First-principles data

Compound & Symmetry & Case & Theory & Volume [Å³ per atom] \\
\hline
Zn3O2 & C2221 & - & DFT (r2SCAN) & 12.6 \\
Mn$_2$Fe$_3$NiGe$_2$ & P$\bar{4}$m2 & - & DFT (r2SCAN) & 12.5 \\
ErH2Cl & P6/mmm & no spin & r2SCAN+rVV10 & 15.9 \\
Zn$_3$GeO$_4$ & P2$_1$2$_1$2$_1$ & - & DFT (r2SCAN) & 13.1 \\
ZnAuF$_3$ & P2$_1$/m & - & DFT (r2SCAN) & 13.9 \\
Cs2BiCu3S4 & P21/m & - & r2SCANh & 26.6 \\
CuInAsO$_5$ & P4/nmm & - & r2SCAN+rVV10 & 12.8 \\
Li4SbN3 & Ibca & - & DFT (r2SCAN) & 10.7 \\
CoRh$_3$O$_6$ & R$\bar{3}$m & - & r2SCAN+U & 10.8 \\
FeGeTe3 & Cc & - & r2SCAN+rVV10 & 30.4 \\
Ni2IrO5 & P21/c & - & r2SCAN+U & 9.8 \\
Ba$_5$Re$_3$O$_{11}$ & Immm & - & hybrid DFT (HSE06) & 14.8 \\